Simulation summary

Task: estimate the r²SCAN result for Hf2SnC in R-3m.
Answer: R(450 nm) 47 %, R(550 nm) 46 %, R(633 nm) 47 % and R(650 nm) 48 %

Q: What does r²SCAN give for Ta4W3Al in Pmmm?
A: The R(450 nm) is 53 %, the R(550 nm) is 58 %, the R(633 nm) is 62 % and the R(650 nm) is 62 %.

Q: What does r²SCAN+rVV10 give for HI₂ in C2/m?
A: The R(450 nm) is 16 %, the R(550 nm) is 12 %, the R(633 nm) is 28 % and the R(650 nm) is 30 %.

Task: estimate the r²SCAN result for MgNi₂Ga₂ in P4/mbm.
Answer: R(450 nm) 45 %, R(550 nm) 55 %, R(633 nm) 62 % and R(650 nm) 61 %

Q: What does r²SCAN+rVV10 give for TiTaF in Cm?
A: The R(450 nm) is 50 %, the R(550 nm) is 46 %, the R(633 nm) is 45 % and the R(650 nm) is 46 %.

Q: What does r²SCAN give for Heusler Co₂NbAl?
A: The R(450 nm) is 64 %, the R(550 nm) is 58 %, the R(633 nm) is 50 % and the R(650 nm) is 49 %.

Task: estimate the r²SCAN result for Pd₃B in Pnma.
Answer: R(450 nm) 53 %, R(550 nm) 58 %, R(633 nm) 62 % and R(650 nm) 63 %

Q: What does r²SCAN give for Sc5ZnSn3 in P63/mcm?
A: The R(450 nm) is 42 %, the R(550 nm) is 49 %, the R(633 nm) is 51 % and the R(650 nm) is 51 %.

Q: What does r²SCAN give for Pd₅AuSi in P4/mmm?
A: The R(450 nm) is 50 %, the R(550 nm) is 57 %, the R(633 nm) is 60 % and the R(650 nm) is 61 %.

Task: estimate the r²SCAN result for LuPd₂Ge in Pnma.
Answer: R(450 nm) 49 %, R(550 nm) 52 %, R(633 nm) 54 % and R(650 nm) 53 %

Q: What does r²SCAN give for Sc₆Ge₂SbS₃ in C2/m?
A: The R(450 nm) is 39 %, the R(550 nm) is 43 %, the R(633 nm) is 43 % and the R(650 nm) is 42 %.

Task: estimate the r²SCAN result for LaAgAl₃ in I-4m2.
Answer: R(450 nm) 60 %, R(550 nm) 55 %, R(633 nm) 56 % and R(650 nm) 55 %

Q: What does r²SCAN give for VGeSb in P4/nmm?
A: The R(450 nm) is 55 %, the R(550 nm) is 54 %, the R(633 nm) is 53 % and the R(650 nm) is 53 %.

Task: estimate the r²SCAN result for SrWMnP₂ in I-4m2.
Answer: R(450 nm) 40 %, R(550 nm) 43 %, R(633 nm) 40 % and R(650 nm) 40 %

Q: What does r²SCAN give for Hf4TiC5 in I4/m?
A: The R(450 nm) is 40 %, the R(550 nm) is 43 %, the R(633 nm) is 45 % and the R(650 nm) is 46 %.

Q: What does r²SCAN give for La₂Mg₄PdAg in Amm2?
A: The R(450 nm) is 64 %, the R(550 nm) is 65 %, the R(633 nm) is 66 % and the R(650 nm) is 66 %.

Task: estimate the r²SCAN result for ScPd6Si4 in P-6m2.
Answer: R(450 nm) 49 %, R(550 nm) 45 %, R(633 nm) 49 % and R(650 nm) 50 %

Task: estimate the r²SCAN result for BaPd₂Ge₂ in Cmcm.
Answer: R(450 nm) 40 %, R(550 nm) 45 %, R(633 nm) 52 % and R(650 nm) 53 %

Q: What does r²SCAN give for Ba₃SnSb₂O₉ in P-3m1?
A: The R(450 nm) is 4 %, the R(550 nm) is 5 %, the R(633 nm) is 12 % and the R(650 nm) is 12 %.

Task: estimate the r²SCAN result for PdPt₄InGe in P4/mmm.
Answer: R(450 nm) 62 %, R(550 nm) 58 %, R(633 nm) 59 % and R(650 nm) 59 %

Q: What does r²SCAN give for SrPdZnSi2 in I-4m2?
A: The R(450 nm) is 42 %, the R(550 nm) is 41 %, the R(633 nm) is 35 % and the R(650 nm) is 35 %.

Q: What does r²SCAN+rVV10 give for CaY4Sb5 in Immm?
A: The R(450 nm) is 32 %, the R(550 nm) is 31 %, the R(633 nm) is 33 % and the R(650 nm) is 34 %.

Q: What does r²SCAN give for ScTi₅N₄ in C2/m?
A: The R(450 nm) is 44 %, the R(550 nm) is 49 %, the R(633 nm) is 54 % and the R(650 nm) is 54 %.

Q: What does r²SCAN give for Hf₂TiRh in P4/mmm?
A: The R(450 nm) is 47 %, the R(550 nm) is 57 %, the R(633 nm) is 62 % and the R(650 nm) is 62 %.

Task: estimate the r²SCAN result for Sr₂Au₃Zn₅ in P-4m2.
Answer: R(450 nm) 60 %, R(550 nm) 75 %, R(633 nm) 69 % and R(650 nm) 68 %

Q: What does r²SCAN give for Hf₆Si₂B in P-62m?
A: The R(450 nm) is 50 %, the R(550 nm) is 58 %, the R(633 nm) is 57 % and the R(650 nm) is 56 %.

Q: What does r²SCAN+rVV10 give for Sr₃Au₂Bi₂ in C2/m?
A: The R(450 nm) is 50 %, the R(550 nm) is 37 %, the R(633 nm) is 34 % and the R(650 nm) is 34 %.

Task: estimate the r²SCAN result for La3Co2In3 in C2/m.
Answer: R(450 nm) 53 %, R(550 nm) 53 %, R(633 nm) 53 % and R(650 nm) 53 %

Task: estimate the r²SCAN+rVV10 result for BiIn₂SnTe₄ in P2/m.
Answer: R(450 nm) 65 %, R(550 nm) 66 %, R(633 nm) 69 % and R(650 nm) 68 %

Q: What does r²SCAN give for Sc₄NiRu₂Zn in R-3m?
A: The R(450 nm) is 42 %, the R(550 nm) is 43 %, the R(633 nm) is 46 % and the R(650 nm) is 48 %.

Task: estimate the r²SCAN result for Ba₂Ca₃Pt₂ in C2/m.
Answer: R(450 nm) 30 %, R(550 nm) 56 %, R(633 nm) 58 % and R(650 nm) 58 %

Q: What does r²SCAN give for Sr3Cd8Ge4 in I4/mmm?
A: The R(450 nm) is 56 %, the R(550 nm) is 50 %, the R(633 nm) is 47 % and the R(650 nm) is 47 %.